[revTPSS] Li₁₆Nb₂N₈O (R3̄), neutral Cu interstitial, 27-atom host supercell, chemical potentials taken from the elemental phases (remark: doubtful: it includes the strain energy of another functional's geometry): ΔE_f = 4.02 eV
[DFT (PBE)] ordered Zr₀.₅Ti₀.₅C (P4/mmm), neutral Zr-on-Ti antisite defect, 32-atom host supercell, chemical potentials taken from the elemental phases: ΔE_f = -0.27 eV
[DFT (r2SCAN)] Heusler MnNi₂In, neutral Ni vacancy, 32-atom host supercell, chemical potentials taken from the elemental phases (remark: doubtful: it includes the strain energy of another functional's geometry): ΔE_f = 0.33 eV
[DFT (PBE)] HfRu₂IrO₈ (Pmmm), neutral O vacancy (next to 3 Ru), 24-atom host supercell, chemical potentials taken from the elemental phases: ΔE_f = 3.61 eV
[PET-OMat-S (machine-learned potential)] ZrCuSiAs (P4/nmm), neutral As-on-Cu antisite defect, 32-atom host supercell, chemical potentials taken from the elemental phases: ΔE_f = 2.12 eV
[WC] B₆P (R3̄m), neutral B vacancy (next to 6 B), phosphorus-rich, 28 atoms/cell (remark: doubtful: it includes the strain energy of another functional's geometry): ΔE_f = 4.72 eV
[SevenNet-0 (machine-learned potential)] TiSnTaS₆ (P3m1), neutral Ti vacancy, 36-atom host supercell, chemical potentials taken from the elemental phases (remark: doubtful: it includes the strain energy of another functional's geometry): ΔE_f = 6.51 eV
[MACE-MPA-0 (machine-learned potential)] α-CdIn₂Se₄, neutral O interstitial, 28-atom host supercell, chemical potentials taken from the elemental phases: ΔE_f = -0.47 eV